PBEsol on r2SCAN geometries run on orthorhombic Si1 Ti1 (Pnma), dissolved Sn, chemical potentials bounded by the elemental phases or spontaneous vacancy formation, competing compounds not considered (remark: the same calculation in r2SCAN missed its lab check) finished: Q (V_Si mechanism, equilibrium, Ti-rich, from the most stable site) = 4.22 eV, equilibrium activation energy Q for diffusion via Si vacancies in the Si-rich limit, measured from its lowest-energy site = 5.93 eV
optB86b-vdW on r2SCAN geometries run on orthorhombic Si2 Ti1 (Fddd), dissolved Sb, chemical potentials bounded by the elemental phases or spontaneous vacancy formation, competing compounds not considered (remark: the same calculation in r2SCAN missed its lab check) finished: Q (V_Si mechanism, equilibrium, Ti-rich, from the most stable site) = 2.11 eV, equilibrium activation energy Q for diffusion via Si vacancies in the Si-rich limit, measured from its lowest-energy site = 2.94 eV